DFT results

compound, space group, system, theory, remark, result
tetragonal CdCa₄Ba, P4/mmm, "(001) biaxial strain, ε = +3%", LDA, -, average DOS within approximately ±0.2 eV of the Fermi level 1.099 states/eV per atom; ⟨σ∥⟩ (tension positive) 0.816 GPa
Y4PdZn, P4/mmm, -, HSE06, -, formation energy from the elements -0.46 eV/atom
PbHfO3, R3c, -, r²SCAN, -, lattice parameter along the a axis 5.842 Å; unit cell dimension c 14.46 Å; volumetric mass density 10.11 g/cm³; nearest-neighbor distance averaged over all atoms 2.124 Å; avg. distance from Pb to its 6 NNs 2.627 Å
tetragonal Pb₂CdMgSb₄, I4̄, -, LDA, doubtful: it includes the strain energy of another functional's geometry, formation energy from the elements 0.08 eV/atom